* FeTiS (space group F-43m): r²SCAN static dielectric constant 36.1
* NaCdF3 (space group R3c): r²SCAN static dielectric constant 5.6
* PbFCl-type CaBrF (space group P4/nmm): r²SCAN+rVV10 static dielectric constant 7.8
* ordered KTa0.5Nb0.5O3 (space group Cm): r²SCAN static dielectric constant 71.2; vs lab value: KTa0.5Nb0.5O3 (alloy): static permittivity = 290 (at 12.5 GHz, 350 nm film on R-plane sapphire, resonant cavity)